cotunnite-type ThO2 / r2SCAN / lattice constant a 6.156 Å / lattice constant b 3.765 Å / lattice constant c 7.109 Å
PbFe2ZrO6 (R3), barium-on-lead substitution (BaPb), 1 in 4 / PBE / lattice constant a 5.468 Å / lattice constant c 14.35 Å / mean distance from the doped site to its 6 nearest neighbours 2.679 Å / change in volume per atom 0.826 %
Mo3ReS8 (Pmm2) / PBE+D3(BJ) / lattice constant a 3.132 Å / lattice constant b 12.04 Å / lattice constant c 5.449 Å
WMoS2Se2 (P-6m2) / rev-vdW-DF2 / lattice constant a 3.232 Å / lattice constant c 12.73 Å
MoGeSi (P21/m) / PBE / lattice constant a 6.239 Å / lattice constant b 3.409 Å / lattice constant c 8.548 Å / density 7.186 g/cm³ / mean distance to the nearest neighbour 2.551 Å / β of the conventional cell 90.24 °
Ti2InC (P63/mmc), Mg substituting for In, 1 in 8 / r2SCAN / lattice constant a 3.123 Å / lattice constant c 14.24 Å / mean distance from the doped site to its 12 nearest neighbours 3.089 Å / change in volume per atom 0.152 %
B2 RuAl (Pm-3m), indium-on-aluminum substitution (InAl), 1 in 16 / PBEsol / lattice constant a 2.991 Å / mean distance from the doped site to its 8 nearest neighbours 2.640 Å / change in volume per atom 1.518 %
ordered Ge2.5Si0.5N4 (Pm) / PBE / lattice constant a 8.039 Å / lattice constant b 3.081 Å / lattice constant c 8.055 Å
SrCu2S2 (I4/mmm) / PBEsol / lattice constant a 3.734 Å / lattice constant c 12.28 Å / density 5.410 g/cm³ / mean distance to the nearest neighbour 2.512 Å / shortest distance between two atoms 2.367 Å
Mg2CdZn3O6 (R3) / PBEsol / lattice constant a 5.737 Å / lattice constant c 15.71 Å
Cd3Se2Te (P3m1), S substituting for Se (site 1 of 2), 1 in 18 / r2SCAN / lattice constant a 4.431 Å / lattice constant c 10.86 Å / mean distance from the doped site to its 4 nearest neighbours 2.594 Å / change in volume per atom -0.432 %
HfTa2Nb4N7 (C2/m), lead-on-tantalum substitution (PbTa), 1 in 6 / PBE / lattice constant a 10.38 Å / lattice constant b 3.146 Å / lattice constant c 9.706 Å / mean distance from the doped site to its 6 nearest neighbours 2.415 Å / change in volume per atom 2.962 %
ordered Ta1.5Nb0.5O5 (Pm) / LDA / lattice constant a 5.622 Å / lattice constant b 3.521 Å / lattice constant c 11.76 Å
Nb2CSn MAX phase, phosphorus-on-carbon substitution (PC), 1 in 8 / PBEsol / lattice constant a 3.276 Å / lattice constant c 13.70 Å / mean distance from the doped site to its 6 nearest neighbours 2.360 Å / change in volume per atom 2.401 %
alpha-Zr (P63/mmc) / LDA / lattice constant a 3.155 Å / lattice constant c 5.073 Å [experiment: a = 3.23, c = 5.14 Å (hcp, 298 K)]
Si (C2/m) / PBE / lattice constant a 13.91 Å / lattice constant b 3.867 Å / lattice constant c 6.360 Å / density 2.197 g/cm³ / mean distance to the nearest neighbour 2.349 Å / β of the conventional cell 96.84 ° [experiment: Si (Fd-3m): density 2.33 g/cm³ (bulk)]
Ta2AsP (Imm2), Hf substituting for Ta (next to 2 As and 4 P), 25% Hf / PBE / lattice constant a 3.399 Å / lattice constant b 3.466 Å / lattice constant c 11.73 Å / mean distance from the doped site to its 6 nearest neighbours 2.629 Å / change in volume per atom 3.288 %
NiCuIn (P3m1) / LDA / lattice constant a 4.212 Å / lattice constant c 5.227 Å / density 9.806 g/cm³ / mean distance to the nearest neighbour 2.545 Å / shortest distance between two atoms 2.506 Å
CoSi2 (R-3m), platinum-on-cobalt substitution (PtCo), under -1% of biaxial strain in the (111) plane, 1 in 8 / PBEsol / lattice constant a 3.719 Å / lattice constant c 9.471 Å / mean distance from the doped site to its 8 nearest neighbours 2.438 Å / change in volume per atom 2.070 %
Si7Ge6Sn (Cm) / PBE / lattice constant a 6.943 Å / lattice constant b 4.008 Å / lattice constant c 23.05 Å
bcc Fe (Im-3m), Nb substituting for Fe, 1 in 32 / PBEsol / lattice constant a 2.806 Å / mean distance from the doped site to its 8 nearest neighbours 2.484 Å / change in volume per atom 2.069 %
CoNiAl2 (P4/mmm) / PBEsol / lattice constant a 2.833 Å / lattice constant c 5.766 Å / density 6.158 g/cm³ / mean distance to the nearest neighbour 2.463 Å / shortest distance between two atoms 2.457 Å
Li4SrS2Br2 (P4/mmm), Ag substituting for Li, 1 in 16 / PBE / lattice constant a 4.457 Å / lattice constant c 10.93 Å / mean distance from the doped site to its 2 nearest neighbours 2.371 Å / change in volume per atom 0.972 %
SrZrNb2O8 (C2) / PBE / lattice constant a 7.140 Å / lattice constant b 11.19 Å / lattice constant c 5.119 Å / density 5.381 g/cm³ / mean distance to the nearest neighbour 1.958 Å / mean distance from Sr to its 8 nearest neighbours 2.499 Å
4H-SiC (P63mc), N substituting for C (site 2 of 2), 1 in 16 / PBEsol / lattice constant a 3.080 Å / lattice constant c 10.07 Å / mean distance from the doped site to its 4 nearest neighbours 1.922 Å / change in volume per atom -0.525 %
Ge15Si (Pm), P substituting for Ge (site 7 of 15), 6.67% P / PBE / lattice constant a 7.021 Å / lattice constant b 4.086 Å / lattice constant c 13.17 Å / mean distance from the doped site to its 4 nearest neighbours 2.455 Å / change in volume per atom -0.456 %
WSSe, sheet / PBE / lattice constant a 3.252 Å / height between the outermost atoms 3.250 Å
ZrBeSi (P63/mmc) / PBEsol / lattice constant a 3.715 Å / lattice constant c 7.158 Å [experiment: a = 3.71, c = 7.19 Å (filled NiAs type, X-ray diffraction)]
InAl2N3 (Cmc21) / PBEsol / lattice constant a 9.757 Å / lattice constant b 5.611 Å / lattice constant c 5.208 Å / density 4.911 g/cm³ / mean distance to the nearest neighbour 1.937 Å / mean distance from Al to its 4 nearest neighbours 1.896 Å
alpha-NiS / r2SCAN / lattice constant a 3.413 Å / lattice constant c 5.215 Å / density 5.730 g/cm³ / mean distance to the nearest neighbour 2.363 Å / shortest distance between two atoms 2.363 Å [experiment: a = 3.42, c = 5.3 Å (β, B8), density 5.5 g/cm³ (NiAs type)]
Si3Ge2Sn (P3m1), phosphorus-on-germanium substitution (PGe) (next to 4 Si), under +1% of biaxial strain in the (0001) plane (on the ordered crystal's own axes), 1 in 8 / PBEsol / lattice constant a 4.066 Å / lattice constant c 9.692 Å / mean distance from the doped site to its 4 nearest neighbours 2.382 Å / change in volume per atom -1.204 %
Ti4C3N (Pm-3m), vanadium-on-titanium substitution (next to 4 C and 2 N), 1 in 16 / PBEsol / lattice constant a 4.260 Å / mean distance from the doped site to its 6 nearest neighbours 2.110 Å / change in volume per atom -0.743 %